Calculated properties

aqueous cleavage of the Si-H bond of Si-H on the dimer of a nine-atom cage cut from Si(100) and capped with H (a cluster model of silicon) by water (helped by NH3), 3 further explicit waters, etchant at 1 mol/L, associative path / ωB97M-V/SMD//B3LYP-D4 (remark: this method missed its lab check) / contribution of the gas-phase electronic energy to Δ‡G at T = 25 °C: 75.8 kJ mol⁻¹ / implicit solvation contribution to the free energy barrier at 25 °C: -17.5 kJ mol⁻¹ / ZPE correction to the activation free energy at 25 °C: -7.6 kJ mol⁻¹ / finite-temperature enthalpy correction to the Gibbs free energy barrier (without ZPVE) at 25 °C: -1.2 kJ mol⁻¹ / −TΔ‡S (25 °C): 58.9 kJ mol⁻¹
OH-covered monoclinic HfO2(-111) (2.3 terminal OH nm⁻², 2.3 bridging OH nm⁻²), band of the symmetric C-H stretch of CH2 bonded to C and Si (one mode per cell) at the reacting site after the step O-H* + Si(nPr)Cl3 → O-Si(nPr)Cl2* + HCl, 1.3 nm² cell / GGA-PBEsol (remark: not checked against measurements; the product may have lower forms) / per-cell infrared absorption intensity for light polarized normal to the surface: 0.0 km/mol
amorphous phase of In-Ga-Zn-O with 1:1:2 cation stoichiometry, O atom (neighbours Zn at 1.91 Å (which has 3 O), Ga at 1.92 Å (4 O), In at 2.22 Å (6 O), Zn at 2.30 Å (3 O); 2.72 Å from the defect) at an O vacancy holding one H (charge -1; as H on metal; the missing O was bonded to 1 In and 3 Zn; nearest metals Zn at 1.7 Å, In at 1.8 Å, Zn at 2.2 Å, Zn at 2.5 Å and Zn at 3.5 Å) / HSE06 ΔSCF on r2SCAN geometries (remark: not checked against measurements; a learned potential made the glass; it may ionize in a larger cell; metals trap two of the electrons, and in HSE06 such forms are almost never as stable as charge +1; without the cell's charged background, about 0.2 eV higher per unit of positive charge) / O 1s BE shift vs. mean O BE of the defect-free film: 0.26 eV
HfO4Si in I4_1/amd, tetragonal, Si-on-Hf antisite defect paired with a Hf vacancy defect, charge -1, spin 1/2, about C1 symmetry, nucleus: Hf with 8 O at 1.98 to 2.36 Å, 2.36 Å from the atom with the most spin / PBEsol on HSE06 geometries (remark: the isotropic part lacks core polarization) / ¹⁷⁷Hf isotropic hyperfine parameter a_iso: -9.94 MHz / ¹⁷⁷Hf anisotropic hyperfine parameter b (A∥ = a + 2b): -0.42 MHz
4H-CSi, Be-on-Si substitution, 4H polytype, charge -1, spin 1/2, on the hexagonal site of Si, about Cs symmetry, nucleus: Si with 4 C at 1.85 to 1.90 Å, 1.85 Å from the atom with the most spin, mean of 2 alike / HSE / Voronoi spin population of the atom: 0.005 electrons / s-projected spin magnetization within the atom's PAW sphere: -0.003 electrons / site-projected net spin of p character (PAW sphere): -0.006 electrons / integrated d spin density inside the atomic PAW sphere: 0.009 electrons
dissociation of cod* into cyclo[CCH2CH2CHCHCH2CH2CH]* and H* on Rh(100), cod: 1,5-cyclooctadiene / RPBE//rev-vdW-DF2 (remark: not checked against measurements) / ΔE_rxn (species adsorbed separately): -0.18 eV
a-In-Ga-O (cation ratio In:Ga = 1:2), Ga atom (bonded to 5 O; to 6 O without the defect; 3.60 Å from the defect) at interstitial H (charge -1; as H on metal; nearest metals In at 1.7 Å, In at 2.3 Å, Ga at 3.0 Å, In at 3.1 Å and Ga at 3.1 Å) / r²SCAN (remark: not checked against measurements; a learned potential made the glass; usually not the lowest form at this charge; without the cell's charged background, about 0.2 eV higher per unit of positive charge; with the core hole its sign may differ) / initial-state contribution to the Ga 1s binding energy shift from the average over Ga atoms in the defect-free film: -0.16 eV / initial-state ΔBE(Ga 1s) vs. the same atom without the defect: -0.11 eV
the reaction Ru(PhEt)(chd)* → Ru(cyclo[C(CHCH3)CHCHCHCHCH])(chd)* + H* on Ru(0001) precovered with 7.5 CO per nm², 1.59 nm² cell, PhEt: ethylbenzene, chd: 1,3-cyclohexadiene / harmonic transition-state theory on optB88-vdW//rev-vdW-DF2 (remark: the same calculation in rev-vdW-DF2 missed its lab check on clean surfaces' barriers; the barrier may be too high, as the path starts above the reactants' lowest state; any barrier to entering the layer is left out; may be too fast, as any rise to the separated fragments isn't counted) / log10 of the probability of reaction per impinging gas molecule at 300 °C, provided the layer does not block it: 0.0
amorphous phase of In-Ga-Zn-O with 1:4:1 cation stoichiometry, O atom (bonded to 2 Ga and 1 Zn; 3.15 Å from the defect) at an O vacancy holding one H (charge +1; as H on metal; the missing O was bonded to 3 Ga; nearest metals Ga at 1.8 Å, Ga at 2.0 Å, Ga at 2.5 Å, Ga at 3.4 Å and In at 3.6 Å) / HSE06 on r2SCAN geometries (remark: such values missed their lab check; a learned potential made the glass) / C_Q(¹⁷O): -5.24 MHz
MgZnO2 (Pmc21) with In on 6.25% of the Mg sites (1.3×10²¹ cm⁻³), ordered alloy, periodic array of neutral dopants, at the undoped r2SCAN lattice, no spin-orbit coupling / r²SCAN (remark: not checked against measurements) / ΔE_VBM (doped minus undoped, host cores aligned): -0.037 eV / Bloch spectral weight of the VB edge: 97 % / In contribution to the valence band maximum: 0.2 % / CBM shift upon doping, with host-core alignment: -0.296 eV / spectral weight retained by the conduction band edge: 94 % / fraction of the conduction band edge state on indium: 12 %
N3Nb4 in I4/mmm, tetragonal, Pd-on-Nb substitution, the lowest of the inequivalent sites / optB86b-vdW on r2SCAN geometries (remark: not checked against measurements) / Pd impurity formation energy, referenced to bulk Pd and bulk Nb: 2.66 eV
Sn–O bond cleavage in Sn(OH)3-OSn(OH)3 (a cluster model of SnO2) by HF2⁻ in aqueous solution, no further explicit waters, etchant at 1 mol/L, a path on which the metal first binds the new group / r2SCAN-D4/SMD//B3LYP-D4 (remark: this method missed its lab check; includes the metal's uptake of water; the metal may hold too few waters; with so few waters the separated reactants lie too high, so the etchant seems too reactive; forms with a further bridge, which can be much lower, were left out) / relative Gibbs energy of IM3 (bond unbroken, new non-aqua ligand on the metal center, separated reactants = 0, 25 °C): -103.4 kJ mol⁻¹ / ΔG(TS4) vs. separated reactants (Sn–O cleavage, 25 °C): -61.3 kJ mol⁻¹